With r²SCAN, we obtain for tetragonal NaO₈W₂Y (I-4) a formation energy from the elements of -2.74 eV atom⁻¹.

Calculations on tetragonal CsNi₂S₂ (I4/mmm) with r²SCAN yield a formation energy from the elements of -0.73 eV atom⁻¹.